Calculated properties

Compound, Case, Theory, Remark, "Ti 2p3/2 binding energy (referenced to the Fermi level, calibrated to one measured line) [eV]"
bare TiN(100), "surface Ti atom (bonded to H and 5 N; 0.1 Å above the adsorbate-free surface's top heavy atom) beside the adsorbed product of the step N2H4 → NHNH2* + H* (N2H4 dissociates at a bond to H), coverage 0.86 per nm²", PBEsol ΔSCF on r2SCAN+rVV10 geometries, "its lab check passed, but had no case like this; the program warned about the relaxation's electronic state; its calibration, in a metal, may not carry over; the product may have lower forms", 454.90